[r2SCAN+rVV10] clean Ru(0001) surface, reaction [C6H17N2Si]* + TiCl4 → Cl* + [C6H17N2Si]TiCl3* at a full inhibitor layer of bis(dimethylamino)dimethylsilane (bound by SiMe2(NMe2)2 → SiC6H17N2* + ½ H2; 1.9 per nm²), 1.57 nm² of surface per supercell (remark: not checked against measurements): reaction energy (from the separated reactants to the adsorbed products) = -1.05 eV
[rev-vdW-DF2] SiH2CH3* dissociation to CH3* + SiH2* on CoSi2(111)-Si (remark: not checked against measurements): reaction energy (each species adsorbed separately) = -0.04 eV
[rev-vdW-DF2] bond scission of adsorbed CH3C(CH3)NH that gives CH3C(CH3)N* and H* on molybdenum (111) (remark: not checked against measurements): reaction energy (each species adsorbed separately) = -0.42 eV
[HSE06-D3(BJ)//r2SCAN+rVV10 with a ωB97M-V cluster correction] H-covered Si(001)-(2×1) with rebonded SB step edges, apart from the reacting sites, reaction Si3H8(g) → Si2H5* + SiH3* (dissociative adsorption) at the two atoms of the upper terrace's last dimer (bare Si and bare Si), slab model with a 4.73 nm² lateral cell (remark: not checked against measurements): reaction energy (from the separated reactants to the product) = -2.81 eV
[rev-vdW-DF2] the reaction SiHOC(CH3)(CHC(CH3)(O))* → acac* + SiH* on Ru/Si-terminated CsCl-type RuSi(110), acac: acetylacetonate (remark: not checked against measurements): reaction energy (each species adsorbed separately) = 0.62 eV
[optB88-vdW//rev-vdW-DF2] the reaction SiH3SiH* → SiH3* + SiH* on Si-terminated PtSi(011) (axes b < a < c) (remark: not checked against measurements): reaction energy (each species adsorbed separately) = -0.45 eV
[rev-vdW-DF2] reaction Rh(C2H4)(Cp)* → Rh(Cp)* + C2H4* on Rh(111) (remark: this method puts whole depositions too far uphill): reaction energy (each species adsorbed separately) = -0.08 eV
[RPBE//rev-vdW-DF2] bond scission of adsorbed SiBr(CH3)3 that gives Si(CH3)3* and Br* on tungsten (110) (remark: not checked against measurements): reaction energy (each species adsorbed separately) = -1.07 eV
[r2SCAN+rVV10//rev-vdW-DF2] the reaction CH3NH2* → CH3NH* + H* on Si-terminated HfSi(210) (axes b < c < a) (remark: not checked against measurements): reaction energy (each species adsorbed separately) = 0.44 eV
[RPBE//rev-vdW-DF2] reaction Mo((CH3)3CN)(NH2)* → Mo((CH3)3CNH)(NH)* on Mo/N-terminated β-Mo2N(001) (remark: this method puts whole depositions too far uphill; the program warned about an electronic state): reaction energy (each species adsorbed separately) = 0.43 eV
[RPBE//rev-vdW-DF2] dissociation of adsorbed CH3CH(CH3)NCHCNC(CH3)CH3 into CH3CH(CH3)NCHCNC(CH2)CH3* and H* on Si-terminated NiSi2(111) (remark: not checked against measurements): reaction energy (each species adsorbed separately) = -0.14 eV
[r2SCAN+rVV10//rev-vdW-DF2] the reaction SiH2F2* → SiH2F* + F* on Ni/Si-terminated NiSi(111) (remark: not checked against measurements): reaction energy (each species adsorbed separately) = -1.18 eV
[r2SCAN+rVV10//rev-vdW-DF2] dissociation of adsorbed SiHCl3 into SiCl3* and H* on Si-terminated NbSi2(10-12) (remark: not checked against measurements): reaction energy (each species adsorbed separately) = -0.90 eV
[RPBE//rev-vdW-DF2] transfer of one CH3CH(CH2)CH3 ligand from adsorbed Al(CH3CH(CH2)CH3)2Cl to the Al/Ni-terminated NiAl(110) surface to leave adsorbed Al(CH3CH(CH2)CH3)Cl (remark: this method puts whole depositions too far uphill): reaction energy (each species adsorbed separately) = -0.02 eV
[ωB97M-V//r2SCAN+rVV10] otherwise H-saturated Si(001)(2×1), reaction SiH2CH3* + H* → SiH2* + CH4(g) (elimination from an adsorbed fragment; the group's CH3 leaves with the other site's H) at neighbouring atoms of two dimers in one row (Ge-SiH2CH3 and Ge-H), slab model with a 2.36 nm² lateral cell (remark: not checked against measurements): reaction energy (to the separated products, at the best site found) = 0.97 eV
[r2SCAN+rVV10//rev-vdW-DF2] the reaction Si2H6* + Cl* → SiH3SiH2* + HCl* on Si-terminated Mo3Si(110) (remark: not checked against measurements; an adsorbate has partly split): reaction energy (each species adsorbed separately) = 0.42 eV
[ωB97M-V//r2SCAN+rVV10] amorphous SiO2 with a methylated surface, used as a model of SiOCH, having 2.8 Si-CH3 and 1.4 OH per square nanometer, reaction butanal → C4H8O(CH3)* (in which the surface's Si-C bond parts, with what it took from the surface in brackets), 1.45 nm² of surface per supercell (remark: not checked against measurements; one patch of a glass that a learned potential made; the slab may have a lower form): reaction energy (from the separated reactants to the adsorbed products) = -1.72 eV
[rev-vdW-DF2] the reaction MoCl2* + H* → MoCl* + HCl* on Si-terminated hexagonal MoSi2(10-11) (remark: this method puts whole depositions too far uphill; a bond is so stretched that an adsorbate may be little more than its pieces): reaction energy (each species adsorbed separately) = 1.16 eV
[optB88-vdW//rev-vdW-DF2] elementary step CH_ads → C_ads + H_ads at the Al-terminated Al3Ta(110) surface (remark: not checked against measurements): reaction energy (each species adsorbed separately) = 1.20 eV
[RPBE//rev-vdW-DF2] the reaction SiHOC(CH3)(CHC(CH3)(O))* → SiOC(CH3)(CHC(CH3)(O))* + H* on Ir(111) (remark: not checked against measurements): reaction energy (each species adsorbed separately) = 0.11 eV
[r2SCAN+rVV10] amorphous Si3N4 surface with 4.3 NH2 nm⁻² and 4.3 NH nm⁻², reaction [C5HF6O2]* + HfCp(NMe2)3 → NMe2* + [C5HF6O2]Hf(C5H5)(NMe2)2 (HfCp(NMe2)3 = (cyclopentadienyl)tris(dimethylamido)hafnium) at a full inhibitor layer of hexafluoroacetylacetone (enol) (bound by Hhfac + NH2* → C5HO2F6* + NH3; 1.7 per nm²), less one molecule per cell,, 1.16 nm² of surface per supercell (remark: not checked against measurements; its edge-sharing tetrahedra may be unusually reactive; one patch of a glass that a learned potential made; other bonds change too; the slab has a lower form): reaction energy (from the separated reactants to the adsorbed products) = -1.66 eV, reaction energy (from the separated reactants to the separated products) = -0.70 eV
[r2SCAN+rVV10] clean TiN(100), reaction IMe → C5H7N2* + H* (by C-H scission, with the H going to the surface's N; IMe = 1,3-dimethylimidazol-2-ylidene), 1.16 nm² of surface per supercell (remark: not checked against measurements): reaction energy (from the separated reactants to the adsorbed products) = -0.83 eV
[rev-vdW-DF2] decomposition of chemisorbed or physisorbed CH2 to surface-bound CH and H on Co/Si-terminated CoSi(100) (remark: not checked against measurements): reaction energy (each species adsorbed separately) = 0.20 eV
[optB88-vdW//r2SCAN+rVV10] pristine C54-TiSi2(001), reaction Hf(NMe2)4 → C8H23HfN4* + H* (by C-H scission; Hf(NMe2)4 = tetrakis(dimethylamido)hafnium) at a full inhibitor layer of 3-hexyne (bound by hexyne → C6H9* + H*; 2.6 per nm²), 1.57 nm² of surface per supercell (remark: not checked against measurements; a product has no bond to the surface, and might desorb; the slab has a lower form): reaction energy (from the separated reactants to the adsorbed products) = 0.49 eV
[optB88-vdW//rev-vdW-DF2] the reaction Al(CH3)2Cl* + CuI* → Al(CH3)2ClI* + Cu* on Al-terminated θ-CuAl2(001) (remark: this method puts whole depositions too far uphill; the surface itself rearranges): reaction energy (each species adsorbed separately) = 0.26 eV
[r2SCAN+rVV10//rev-vdW-DF2] Co(CH2CCH2)(CO)3* dissociation into Co(CO)3* and CH2CCH2* on Co(0001) (remark: this method puts whole depositions too far uphill; its magnetic state may differ from rev-vdW-DF2's; a ligand is bound by another atom than usual; the program warned about an electronic state): reaction energy (each species adsorbed separately) = 0.11 eV
[HSE06-D3(BJ)//r2SCAN+rVV10] hydroxylated monoclinic ZrO2(-111), with 4.5 bridging OH per nm², reaction [C4H8O]H* + HfCl4 → [C4H8O]HfCl3* + HCl at a full inhibitor layer of butanal (bound by butanal + H* → C4H9O*; 3.0 per nm²), less one molecule per cell,, 1.33 nm² cell (remark: not checked against measurements): reaction energy (from the separated reactants to the separated products) = -0.79 eV
[RPBE//rev-vdW-DF2] reaction CH* → C* + H* on Si-terminated TiSi(210) (axes b < c < a) (remark: not checked against measurements; the surface itself rearranges): reaction energy (each species adsorbed separately) = 0.94 eV
[optB88-vdW//rev-vdW-DF2] Ta(NH)Cl* dissociation to TaNCl* + H* over ε-TaN(10-11) with N termination (remark: this method puts whole depositions too far uphill): reaction energy (each species adsorbed separately) = -0.67 eV
[rev-vdW-DF2 on r2SCAN+rVV10 geometries] vitreous LaAlO3, reaction La-O + NH3 → La-NH2 + H-O of one molecule with one La-O bond, 3 typical bonds, averaged (remark: the same calculation in r2SCAN+rVV10 missed its lab check on reaction energies; a learned potential made the glass; the search is unsure in glasses with a metal; at some sites the attacked bond doesn't fully break): reaction energy (from the free gas and the empty glass, negative if favourable) = 1.53 eV
[HSE06-D3(BJ)//r2SCAN+rVV10] amorphous HfO2 surface with an OH density of 6.7 nm⁻², reaction [C5HF6O2]* + HfCp(NMe2)3 → NMe2* + [C5HF6O2]Hf(C5H5)(NMe2)2* (HfCp(NMe2)3 = (cyclopentadienyl)tris(dimethylamido)hafnium) at a full inhibitor layer of hexafluoroacetylacetone (enol) (bound by Hhfac + OH* → C5HO2F6* + H2O; 2.5 per nm²), less one molecule per cell,, 1.19 nm² of surface per supercell (remark: not checked against measurements; one patch of a glass that a learned potential made; the reference layer relaxed to a lower form): reaction energy (from the separated reactants to the adsorbed products) = -0.17 eV
[RPBE//rev-vdW-DF2] the reaction NH2* → NH* + H* on Al/Rh-terminated RhAl(110) (remark: not checked against measurements): reaction energy (each species adsorbed separately) = -0.10 eV